Calculated properties

| crystal | space group | system | theory | result |
|---|---|---|---|---|
| Tl2Mg12Zn12Te13Se13 | P1 | (111) surface | r²SCAN | surface energy 0.49 J/m2 |
| BiIrSe (001) surface | Pbca | - | RPBE | adsorption energy of H by RPBE 0.04 eV |